We ran MACE-MPA-0+D3(BJ) (machine-learned potential) on In3Ga2AsSb4 (Imm2) and found that its Voigt–Reuss–Hill shear modulus is 20.52 GPa, its E_VRH is 54.20 GPa, its VRH Poisson's ratio is 0.321, its Vickers hardness HV from an empirical formula is 3.098 GPa, its longitudinal sound velocity vl (polycrystalline) is 3.728 km/s and its isotropic aggregate VS is 1.916 km/s. When the (001) surface plane of BiInO3 (bismuth indium oxide) (Pnma) (11.2 Å film) is calculated with DFT (LDA), the ionization potential (IP) is 5.4 eV. We ran rev-vdW-DF2 on Hf4VC5 (hafnium vanadium carbide) (I4/mmm) and found that its density of states within about 0.4 eV of the Fermi energy is 0.307 states/eV per atom. We ran HSEsol on the MgCd3SSe3(010) surface (Cm) (10.6 Å film) and found that its theoretical bandgap is 2.6 eV. We ran DFT-PBEsol on the V-Mo-W-Pd compound V2MoWPd8 (I4/mmm) and found that its density of states within about 0.4 eV of the Fermi energy is 0.860 states/eV per atom and its ΔE_mix vs. P4/mmm VWPd4 and P4/mmm VMoPd4 is -1.749 meV/atom. When the (10-11) surface plane of Ir-Zn compound Ir3Zn2 (R-3m) (7.1 Å film) is calculated with DFT-r2SCAN (remark: doubtful: it includes the strain energy of another functional's geometry), the surface energy σ is 2.3 J/m^2. We ran HSEsol+SOC on the (110) surface plane of Ba-La-Au compound Ba2LaAu (P4mm) (11.1 Å film) and found that its work function φ is 2.4 eV. When the (100) surface plane of Fe2Pd8Sb (iron palladium antimonide) (C2/m) (13.3 Å film) is calculated with DFT-PBEsol, the work function φ is 4.5 eV. We ran DFT-HSE06 on a neutral Sc(Ga) center (site 2 of 3) in Sc-In-Ga compound Sc6InGa5 (Immm) (24-atom cell) and found that its density of states within about 0.4 eV of the Fermi energy is 0.538 states/eV per atom. We ran DFT-HSE06 on a C(N) center in In5N2As3 (Cm) (1 in 6) and found that its density of states within about 0.4 eV of the Fermi energy is 0.128 states/eV per atom. When the (10-10) surface plane of W-Mo compound W5Mo3 (R32) (10.2 Å film) is calculated with DFT-PBEsol, the surface energy σ is 3.7 J/m^2. When a W(Sc) center (site 2 of 3) in Sc3Se2 (scandium selenide) (Pnma) (1 in 24) is calculated with DFT-HSE06, the density of states within about 0.4 eV of the Fermi energy is 0.401 states/eV per atom.